{"formula": "rutile tin dioxide", "sg": "P4_2/mnm", "case": "nickel dopant on a tin site, charge -2, spin 1, about D2h symmetry, nucleus: Ni with 6 O at 2.08 to 2.09 Å, part of the defect and with the most spin", "xc": "DD-PBE0 on HSE06 geometries", "remark": "not checked against measurements", "nickel-61 quadrupolar coupling constant C_Q [MHz]": -3.98}
{"formula": "corundum (aluminum oxide)", "case": "nickel dopant on an aluminum site, charge 0, spin 1/2, about C1 symmetry, nucleus: Ni with 6 O at 1.87 to 2.01 Å, part of the defect and with the most spin", "xc": "HSE", "remark": "not checked against measurements", "nickel-61 quadrupolar coupling constant C_Q [MHz]": 57.7, "quadrupolar asymmetry parameter η_Q": 0.33}